Simulation summary

We ran HSE06 on r2SCAN geometries on an In atom (neighbours O at 2.15, 2.23, 2.33, 2.34, 2.51 and 2.56 Å; H at 1.73 Å; nearest metal Zn at 3.29 Å; 1.73 Å from the defect) at an O vacancy with one H 2.8 Å away (charge -1; as H on metal; the missing O was bonded to 3 In; the metals nearest to the vacant site are In at 1.5 Å, In at 1.9 Å, In at 2.3 Å, In at 2.8 Å and In at 3.4 Å) in amorphous In-Zn-O with In:Zn = 5:1 (remark: such values missed their lab check, which had only other elements; a learned potential made the glass; metals trap two of the electrons, and in HSE06 such forms are almost never as stable as charge +1) and found that its ¹¹⁵In C_Q is -448 MHz and its asymmetry parameter η of the electric field gradient tensor is 0.28. When an In atom (bonded to 6 O; to 5 O without the defect; 2.91 Å from the defect) at interstitial H (charge -1; as a hydroxyl; nearest metals Ga at 2.3 Å, Ga at 2.6 Å, In at 2.6 Å, Ga at 2.7 Å and In at 2.7 Å) in amorphous In-Ga-O with In:Ga = 1:1 is calculated with LAK on r2SCAN geometries (remark: such values missed their lab check, which had only other elements; a learned potential made the glass; metals trap two of the electrons, and in HSE06 such forms are almost never as stable as charge +1; includes a lasting rearrangement of the glass; the sign means little, as η is near 1), the ¹¹⁵In C_Q is -195 MHz. When an In atom (bonded to 6 O at 2.09 to 2.32 Å) in amorphous In-Ga-O with In:Ga = 2:1 (defect-free, quenched sample 5) is calculated with LAK on r2SCAN geometries (remark: such values missed their lab check, which had only other elements; a learned potential made the glass; the sign means little, as η is near 1), the ¹¹⁵In C_Q is -197 MHz.